First-principles data

gaseous BCl2(StBu)⁺, doublet, cation of: (tert-butanethiolato)dichloroborane / ωB97X-D3(BJ) / ZPE: 3.548 eV
β-Ga2O3 (C2/m) with F on 2.78% of the O sites (1.6×10²¹ cm⁻³), periodic array of neutral dopants, site beside 3 Ga (1 of them tetrahedral), at the undoped r2SCAN lattice, site symmetry m, no spin-orbit coupling / TASK on r2SCAN geometries (remark: not checked against measurements; another form is close in energy, and other methods may prefer it) / height of the Fermi level above the conduction band bottom in the undoped crystal with the same free-electron density and a uniform neutralising background: 1.288 eV
surface-fluorinated (111)-oriented bixbyite In2O3 (fluorine areal density 10.1 nm⁻²), surface In atom (bonded to 3 O and 4 F; 1.9 Å below the surface's top heavy atom) / PBEsol ΔSCF on r2SCAN+rVV10 geometries (remark: its lab check passed, but had no case like this; one of several forms of this termination) / ΔBE(In 3d5/2) vs. the substrate peak: 0.59 eV
CO2 adsorbed on bare Ir(111), coverage 0.98 per nm², intact / r2SCAN+rVV10 / deformation energy of the substrate: 0.00 eV / adsorbate contribution to the deformation energy: 0.00 eV / adsorbate-surface interaction energy relative to the deformed fragments: -0.26 eV / non-local dispersion part of the adsorption energy: -0.18 eV / adsorption-induced change in zero-point energy: 0.01 eV / highest harmonic ν̃ of the adsorbate: 2385 1/cm
Hf on W's site in free-standing monolayer 2H-WSe2 / DFT-HSE06 (remark: such values missed their lab check) / (1+/0) charge transition level above the VBM: -0.09 eV / (1+/0) charge transition level below the CBM: 2.17 eV / CTL (+1/0) w.r.t. vacuum: -5.57 eV / (0/1-) charge transition level above the VBM: 0.72 eV / (0/1-) charge transition level below the CBM: 1.36 eV / CTL (0/-1) w.r.t. vacuum: -4.76 eV
the reaction cyclo[C(CH2CH3)(Si)CHCHCHCH]* → (EtCp)* + Si* on Ni/Si-terminated NiSi(111) / optB88-vdW//rev-vdW-DF2 (remark: the same calculation in rev-vdW-DF2 missed its lab check) / forward barrier Ea,fwd, referenced to the adsorbed reactant: 0.36 eV
third transition state in the aqueous cleavage of the Si-O bond of Si(OSi(OH)3)F2-OSi(OH)3 (a cluster model of SiO2) by HF, 3 further explicit waters, etchant at 1 mol/L, associative path; at this point: Si-O breaks / B3LYP-D4/C-PCM / internuclear distance of the scissile Si–O bond to the leaving group: 2.228 Å / imaginary frequency magnitude: 147 1/cm
OH-terminated α-cristobalite SiO2(101) bearing 4.9 single Si–OH groups per square nanometer, C atom (in C5H15N2Si; bonded to 3 H and Si) of the adsorbed product of the step O-H* + SiMe2(NMe2)2 → O-SiMe(NMe2)2* + CH4, θ = 0.61 nm⁻² / PBEsol ΔSCF on r2SCAN+rVV10 geometries (remark: not checked against measurements; the product may have lower forms) / C 1s binding energy shift relative to C bonded to 3 H and one Si in gas-phase SiMe2(NMe2)2: 0.19 eV
Hf0.5Zr0.5O2 (Pca2₁) doped with Ce at 25% of the cation sublattice, no applied stress, one SQS realization with cell contents Hf12Zr12Ce8O64 / DFT (LDA) (remark: not checked against measurements; the polar phase is strongly distorted) / arithmetic mean of the Voigt and Reuss bulk moduli: 228 GPa / shear modulus (Voigt–Reuss–Hill average): 92 GPa
amorphous mixed oxide of indium, gallium and zinc in the atomic proportions 3:1:1, O atom (neighbours In at 2.11 Å (which has 6 O), In at 2.13 Å (6 O), In at 2.19 Å (6 O), In at 2.37 Å (6 O)), pristine, quenched model 3, 1 eV broadening, energies calibrated against the measured ZnO peak / r2SCAN with half a core hole (remark: not checked against measurements; a learned potential made the glass) / O K-edge XAS peak cross-section (1st of 4 peaks): 1.29 Mb / maximum cross-section σ_max of O K-edge absorption peak 2 of 4: 0.83 Mb / σ_peak (O K-edge XAS, peak 3 of 4): 0.81 Mb / O K-edge XAS peak cross-section (peak 4 of 4): 0.47 Mb
gas-phase ion-pair formation e⁻ + W(CO)4(CNMe) → W(CO)3(CNMe)⁻ + CO⁺ + e⁻, CNMe: methyl isocyanide / r2SCAN-D4//ωB97X-D3(BJ) (remark: not checked against measurements) / 0 K thermochemical threshold energy: 14.15 eV
Rh(100) surface carrying 10.5 adsorbed oxygen atoms per nm², with no termination before adsorption, removal of one surface atom as Rh(g), cell area 1.15 nm² / RPBE//r2SCAN+rVV10 (remark: not checked against measurements; a rebuilt layer, which a real surface needn't reach; an upper bound; r2SCAN+rVV10's magnetism here may be an artefact) / energy of removal at the most favourable site found, using surface ligands where any are needed: 6.04 eV
amorphous mixed oxide of indium, gallium and zinc in the atomic proportions 5:1:3, O atom (bonded to 2 In and 2 Zn; 3.61 Å from the defect) at interstitial H (charge +1; as a hydroxyl; nearest metals Zn at 2.6 Å, In at 2.8 Å, Zn at 2.8 Å, In at 2.9 Å and Ga at 3.0 Å) / LAK on r2SCAN geometries (remark: such values missed their lab check; a learned potential made the glass; includes a lasting rearrangement of the glass) / C_Q (e²qQ/h) of ¹⁷O: -2.53 MHz
reaction Al(iPr-amd)(CH3)2* → Al(CH3)2* + iPr-amd* on Al-terminated θ-CuAl2(001), iPr-amd: N,N'-diisopropylacetamidinate / harmonic transition-state theory on rev-vdW-DF2 (remark: this method missed its lab check on barriers) / log10 of the forward rate constant in s⁻¹ at 200 °C: 10.8 / log10 of the forward rate constant in s⁻¹ at 300 °C: 11.4 / log10 of the forward rate constant in s⁻¹ at 400 °C: 11.8 / log10 of the reverse rate coefficient in s⁻¹ per surface site at 300 °C, for unit coverages of the reacting species: 8.4 / log10 of the reaction probability per incident gas molecule at 300 °C: -2.2
bare a-InGaZnO4, C atom (bonded to H, O and 2 C) of intact adsorbed AlMe2(OiPr), θ = 0.86 nm⁻² / r2SCAN ΔSCF on r2SCAN+rVV10 geometries (remark: its lab check passed, but had no case like this; one small patch, and a learned potential made the glass) / C 1s XPS binding energy referred to the vacuum level of the surface before adsorption and calibrated to a single measured peak: 292.03 eV
electron-impact dissociative attachment of MoF3 gas forming MoF2 and F⁻ / CCSD(T)//ωB97X-D3(BJ) (remark: not checked against measurements) / 0 K thermochemical threshold energy: 2.07 eV